Calculated properties

Ag3Mg4 in I4/mmm, tetragonal, (100) surface plane, 5.0 Å thin film
functional: r2SCAN meta-GGA
mean nearest-neighbour (NN) spacing: 2.825 angstrom
slab thickness d between the centres of the outermost atoms: 3.524 angstrom
shortest interatomic contact: 2.803 angstrom

AsPdRh in P-62m, hexagonal, (10-10) surface plane, 22.3 Å thin film
functional: r2SCAN meta-GGA
mean nearest-neighbour (NN) spacing: 2.454 angstrom
slab thickness d between the centres of the outermost atoms: 20.83 angstrom
shortest interatomic contact: 2.370 angstrom

La2O6ScY in P21/c, monoclinic, (010) surface plane, 5.9 Å thin film
functional: r2SCAN meta-GGA
mean nearest-neighbour (NN) spacing: 2.129 angstrom
slab thickness d between the centres of the outermost atoms: 4.785 angstrom
shortest interatomic contact: 1.976 angstrom

LaVOSe2 in C2/m, (010) surface, 7.8 Å film
functional: r2SCAN meta-GGA
mean nearest-neighbour (NN) spacing: 2.261 angstrom
slab thickness d between the centres of the outermost atoms: 6.110 angstrom
shortest interatomic contact: 1.752 angstrom

Co6Mn5Si in Immm, orthorhombic, (001) surface plane, 11.9 Å thin film
functional: DFT (PBEsol)
mean nearest-neighbour (NN) spacing: 2.376 angstrom
slab thickness d between the centres of the outermost atoms: 10.02 angstrom
shortest interatomic contact: 2.312 angstrom

Sn2YZn in P4/nmm, tetragonal, (100) surface plane, 8.6 Å thin film
functional: r2SCAN meta-GGA
mean nearest-neighbour (NN) spacing: 2.843 angstrom
slab thickness d between the centres of the outermost atoms: 6.879 angstrom
shortest interatomic contact: 2.633 angstrom

In6PSb5 in C2/m, monoclinic, (100) surface plane, 12.9 Å thin film
functional: r2SCAN meta-GGA
mean nearest-neighbour (NN) spacing: 2.846 angstrom
slab thickness d between the centres of the outermost atoms: 12.04 angstrom
shortest interatomic contact: 2.595 angstrom

RuNiAl in Cmcm, (001) surface, 7.5 Å film
functional: DFT (PBEsol)
mean nearest-neighbour (NN) spacing: 2.492 angstrom
slab thickness d between the centres of the outermost atoms: 5.796 angstrom
shortest interatomic contact: 2.457 angstrom

LiS2Sn in R-3m, rhombohedral, (10-10) surface plane, 4.3 Å thin film
functional: r2SCAN meta-GGA
mean nearest-neighbour (NN) spacing: 2.461 angstrom
slab thickness d between the centres of the outermost atoms: 3.686 angstrom
shortest interatomic contact: 2.343 angstrom

CaIr3Ti2 in P4/mmm, tetragonal, (101) surface plane, 8.7 Å thin film
functional: r2SCAN meta-GGA
mean nearest-neighbour (NN) spacing: 2.581 angstrom
slab thickness d between the centres of the outermost atoms: 7.523 angstrom
shortest interatomic contact: 2.378 angstrom

As3BiPd4 in Imm2, orthorhombic, (010) surface plane, 12.0 Å thin film
functional: r2SCAN meta-GGA
mean nearest-neighbour (NN) spacing: 2.529 angstrom
slab thickness d between the centres of the outermost atoms: 11.02 angstrom
shortest interatomic contact: 2.442 angstrom

CGa2La2Ru2 in C2/m, monoclinic, (010) surface plane, 10.6 Å thin film
functional: r2SCAN meta-GGA
mean nearest-neighbour (NN) spacing: 2.285 angstrom
slab thickness d between the centres of the outermost atoms: 8.546 angstrom
shortest interatomic contact: 1.822 angstrom